First-principles data

Calculations on a surface Mo atom (bonded to H and 10 Mo; level with the adsorbate-free surface's top heavy atom; one of 3 alike) beside the adsorbed product of the step OMe* → H2C=O* + H* (earlier: OMe is adsorbed alone) on bare Mo(110) surface (adsorbed at an areal density of 0.89/nm²) with r2SCAN on r2SCAN+rVV10 geometries (remark: the product may have lower forms) yield a Q_Bader of Mo (ground state) of 0.09 e, a Mo Bader charge (core-hole state, incl. hole charge) of -0.34 e and a highest minus lowest initial-state Mo 3d5/2 core-level shift (CLS) among like atoms of 0.07 eV.